{"compound": "a regular Al-O bond near the interface of Al2O3 on As-terminated In0.5Ga0.5As(001)", "system": "1.0 Å into the amorphous Al2O3 from interface 1, the upper As-terminated (001) face of In0.5Ga0.5As against Al2O3, total charge 0, reaction: Al-O + H2O → Al-OH + H-O", "method": "RPBE", "remark": "one path at one site in one model; the bonds that change differ from those named; not checked against measurements", "energy of the transition state relative to the neutral site alone and H2O in the gas [eV]": 2.03, "energy of the final state relative to the neutral site alone and H2O in the gas [eV]": -0.43}
{"compound": "regular Si-O bond near the interface of orthorhombic Hf0.5Zr0.5O2(100) on amorphous SiO2", "system": "0.6 Å into the amorphous SiO2 from interface 1, total charge 0, reaction: among the atoms of Si-O + H2O, a step that breaks Hf-O, Hf-O and O-H and forms Hf-O and O-H", "method": "HISS", "remark": "one path at one site in one model; a more direct path may be much lower; not checked against measurements", "energy of the transition state relative to the neutral site alone and H2O in the gas [eV]": 0.99}